At the TASK level, SnSi3 (Cmcm) (-2.25% biaxial strain in the (100) plane) shows a calculated band gap of 0.00 eV.

At the EAM (force field) level, TaFePtPd (I4̄m2, No. 119) (-1% biaxial strain in the (001) plane) (remark: doubtful: it relaxed to a cell whose proportions differ from the given one's by over 8%) shows a strain energy of 0.931 meV per atom and a direction-averaged in-plane stress σ_ip (positive for tension) of -1.052 GPa.

At the HSE06 level, Ga2AlN2As (P3m1) (remark: doubtful: it includes the strain energy of another functional's geometry) shows a ΔH_f of -0.42 eV atom⁻¹.

At the PBEsol+SOC level, Fe2Ga2S5 (P-3m1) (remark: not the ground state) shows a net spin moment of 0.82 μ_B/atom.

According to HSE06, Si2S3O (C2) (+1% biaxial strain in the (010) plane) has a lowest q = 0 optical phonon frequency ν_opt (minus sign if imaginary) of 99.81 cm-1.

At the PBEsol+D3 level, CsKPbF₆ (P3m1, No. 156) (-1% biaxial strain in the (0001) plane) shows a calculated band gap of 3.74 eV.

According to PBEsol, TiPtSi (P63mc) has a lowest q = 0 optical phonon frequency ν_opt (minus sign if imaginary) of 96.08 cm-1, a phonon contribution to the basal-plane electrical resistivity at 300 K of 41.53 μΩ-cm, a phonon-limited electrical resistivity ρ_c at 300 K of 80.21 μΩ-cm, a total EPC strength λ of 0.277 and an electron mean free path at 300 K of 12.69 nm.

At the PET-OMat-S (machine-learned potential) level, ReRh₂ (Immm, No. 71) shows a V/N of 14.2 Å³ per atom.

According to PBEsol, ordered AlP₀.₅Sb₀.₅ (R3m, No. 160) (at 2 GPa) has a (V − V_0)/V_0 of -2.809 %.

At the r2SCAN level, Zr₂Pt₂GaSb (I4̄2d, No. 122) shows a lattice parameter a of 6.292 Å, a length of lattice vector c of 12.56 Å, a theoretical density of 10.20 g/cm3, an average nearest-neighbor distance ⟨d_NN⟩ of 2.684 Å, a distance from platinum to the closest atom in its first coordination shell of 2.664 Å and a longest Pt–neighbour distance in the first coordination sphere of 2.784 Å.

According to HSE06, ordered Hg₀.₅Cd₀.₅S₀.₅Te₀.₅ (P3m1, No. 156) has a calculated minimum direct band gap of 0.350 eV.

According to r2SCAN, A15 Cr₃Si (-2% biaxial strain in the (111) plane) (remark: doubtful) has a strain energy of 15.46 meV per atom.

At the vdW-DF level, ordered In₀.₅Ga₀.₂₅Al₀.₂₅Sb₀.₇₅P₀.₂₅ (Cm, No. 8) shows a V/N of 32.6 Å³ per atom.

At the MACE-MPA-0 (machine-learned potential) level, ScCu4ZnAl2 (P4/mmm) (remark: without LO-TO splitting) shows a maximum zone-center phonon frequency (no LO-TO splitting) of 283 cm-1.

According to SOGGA, V₂CdCl₆ (C2/m, No. 12) (remark: not the ground state) has a net spin moment of 0.67 μ_B/atom.

At the r2SCAN+SOC level, HfNi₆Sn (P4/mmm, No. 123) shows a density of states within about 0.2 eV of the Fermi energy of 0.370 states/eV per atom.